Simulation summary

According to r²SCAN+rVV10//rev-vdW-DF2, the decomposition of chemisorbed or physisorbed CH2NH2 to surface-bound CHNH2 and H on Al/Ni-terminated NiAl(110) (remark: not checked against measurements) has a ΔE_rxn (species adsorbed separately) of 0.15 eV.
According to RPBE//rev-vdW-DF2, the reaction Rh(cyclo[CH2CH2CHCHCH2CHCHCH])(EtCp)* → Rh(EtCp)* + cyclo[CH2CH2CHCHCH2CHCHCH]* on Rh(111) (remark: this method puts whole depositions too far uphill) has a ΔE_rxn (species adsorbed separately) of -0.81 eV.